Calculated properties

r2SCAN predicts that Ti2Se (P4/nmm) has a computed VBM–CBM gap of 0.00 eV.
r2SCAN gives SnGeSeTe (R3m) a computed VBM–CBM gap of 0.53 eV.
PBEsol+D3(BJ) predicts that InGa3P2As2 (No. 160) (remark: doubtful: the gap is so narrow that the bands may be crossed or inverted) has a computed VBM–CBM gap of 0.14 eV.
GW (G0W0@HSE06) gives the Li-Hf-Pt-In compound LiHfPtIn (No. 216) a computed VBM–CBM gap of 1.58 eV.